At the HSE06 on r2SCAN geometries level, an O atom (neighbours Zn at 1.97 Å (which has 4 O), Zn at 2.03 Å (4 O), In at 2.11 Å (5 O), In at 2.31 Å (6 O); 2.23 Å from the defect) at an O vacancy (charge +2; the missing O was bonded to 2 In and 2 Zn; nearest metals Zn at 1.7 Å, In at 2.2 Å, In at 2.3 Å, Zn at 2.9 Å and Zn at 3.2 Å) in amorphous In-Zn oxide (In:Zn = 1:2) (remark: such values missed their lab check; a learned potential made the glass) shows a ¹⁷O QCC (C_Q) of 1.97 MHz and an EFG tensor asymmetry of 0.76.